First-principles data

Calculations on C12H12Br2N2Zn (P-1, No. 2) with r²SCAN+rVV10 yield an elastic constant (C24) of 3.1 GPa, an elastic constant (C25) of 1.9 GPa, an elastic constant (C26) of 0.2 GPa, an elastic constant (C34) of 3.0 GPa, an elastic constant (C35) of -0.4 GPa and an elastic constant (C36) of 0.7 GPa.

Calculations on TiVInC (P-3m1, No. 164) with DFT-r2SCAN yield a mean Bader basin volume (Ti) of 10.0 Å³, a mean Bader basin volume (V) of 10.2 Å³, a mean Bader basin volume (In) of 23.8 Å³ and a mean Bader basin volume (C) of 12.5 Å³.